formula	functional	remark	reaction energy (each species adsorbed separately) [eV]
Mo(NH₂)(HI)I* → Mo(NH₂)I* + HI* on the Mo/N-terminated β-Mo₂N(001) surface	RPBE//rev-vdW-DF2	this method puts whole depositions too far uphill; the program warned about an electronic state	0.06